DFT results

| Formula | Space group | System | Theory | Remark | Defect–dislocation binding energy at EF = EV + 0.21 eV, positive for attraction [eV] | Defect–dislocation binding energy at EF = EV + 0.57 eV, positive for attraction [eV] |
|---|---|---|---|---|---|---|
| Si | Fd-3m, no. 227 | Cu interstitial at the perfect screw (0°) dislocation, Burgers vector 1/2⟨110⟩, line along ⟨110⟩, core structure: glide set, reconstructed with a double period, one defect per 15.4 Å of line | r²SCAN | this method missed its lab check; the clean core has a lower form, which was corrected for | 0.54 | 0.69 |